Compound; Space group; System; Method; Remark; Total spin magnetic moment of the cell [μB]
Ti4AlN3; P63/mmc; Cr substituting for Al, 12.5% Cr; DFT (PBEsol); doubtful; 3.083